Calculated properties

Within ωB97X-D3(BJ), the gas-phase protolysis Ni(CH2CHCH2)Cp + PH3 → Ni(CH2CHCH2)(PH2) + CpH is found to have a reacting Ni-C bond length in reactant 1 of 2.08 Å, a BO_Mayer(Ni–C) of the reacting bond in reactant 1 of 1.74, an atomic charge of Ni in the first reactant from Hirshfeld population analysis of 0.10 e, a r(H-P) for the reacting bond of reactant 2 of 1.42 Å and a Mayer bond order of the reacting H-P bond in the second reactant of 0.98.